With rev-vdW-DF2, we obtain for the reaction SiH3* → SiH2* + H* on Mo(110) (remark: not checked against measurements) a surface reaction energy ΔE, each adsorbate in its own cell of -0.40 eV.
With RPBE//rev-vdW-DF2, we obtain for the reaction Ru(cyclo[C(C(CH3)2)CHCHC(CH3)CHCH])* → Ru* + cyclo[C(C(CH3)2)CHCHC(CH3)CHCH]* on Ru(0001) (remark: this method puts whole depositions too far uphill) a surface reaction energy ΔE, each adsorbate in its own cell of -0.35 eV.